Sc5AlN6 (space group R3), on the lattice of Ga5AlN6 by r2SCAN → electron effective mass 1.56 m₀